Computed values

Ge2S5 (No. 2) (at T = 300 K) was studied in r2SCAN+rVV10, where its κL equals 0.90 W/mK, its lattice contribution to thermal conductivity in the isotopically pure limit equals 0.91 W/mK, its phonon thermal conductivity κph in grains of size 100 nm equals 0.71 W/mK, its thermal diffusivity due to phonons equals 0.62 mm²/s, its isochoric heat capacity Cv equals 1.45 MJ/(m³ K) and its heat-capacity-weighted anharmonic linewidth-to-frequency ratio in percent equals 1.7.
Within r2SCAN+U, CrNb2O6 (No. 15) (at T = 300 K) is found to have a lattice contribution to the thermal conductivity parallel to a of 3.7 W/mK, a LTC along the b-axis of 4.8 W/mK and a LTC along the c-axis of 7.7 W/mK.
Ru(TeO3)2 (P21/c) (at 600 K) was studied in r2SCAN meta-GGA, where its lattice contribution to the thermal conductivity parallel to a equals 3.3 W/mK, its LTC along the b-axis equals 1.4 W/mK and its LTC along the c-axis equals 2.1 W/mK.
Within r2SCAN+U, NiGaF6 (No. 148) (at T = 300 K) is found to have a κL of 11 W/mK, a lattice contribution to thermal conductivity in the isotopically pure limit of 11 W/mK, a phonon thermal conductivity κph in grains of size 100 nm of 8.1 W/mK, a thermal diffusivity due to phonons of 3.7 mm²/s, an isochoric heat capacity Cv of 2.98 MJ/(m³ K) and a heat-capacity-weighted anharmonic linewidth-to-frequency ratio in percent of 2.1.
BaMnAlF7 (No. 15) (at T = 300 K) was studied in r2SCAN+U, where its lattice contribution to the thermal conductivity parallel to a equals 0.88 W/mK, its LTC along the b-axis equals 0.98 W/mK and its LTC along the c-axis equals 1.1 W/mK.
Gd2Zr2O7 (No. 12) (at T = 300 K) was studied in r2SCAN meta-GGA, where its lattice contribution to the thermal conductivity parallel to a equals 5.5 W/mK, its LTC along the b-axis equals 4.5 W/mK and its LTC along the c-axis equals 4.7 W/mK. In the lab, Gd2Zr2O7 (phase not stated) shows a thermal conductivity of 1.6 W/(m K).
Within r2SCAN meta-GGA, Na2CuP2O7 (No. 15) (at T = 300 K) is found to have a κL of 1.7 W/mK, a lattice contribution to thermal conductivity in the isotopically pure limit of 1.7 W/mK, a phonon thermal conductivity κph in grains of size 100 nm of 1.5 W/mK, a thermal diffusivity due to phonons of 0.77 mm²/s, an isochoric heat capacity Cv of 2.23 MJ/(m³ K) and a heat-capacity-weighted anharmonic linewidth-to-frequency ratio in percent of 4.0.
YCr(BO3)2 (No. 148) (at T = 300 K) was studied in r2SCAN+U, where its lattice contribution to the thermal conductivity parallel to a equals 13 W/mK, its LTC along the b-axis equals 13 W/mK and its LTC along the c-axis equals 11 W/mK.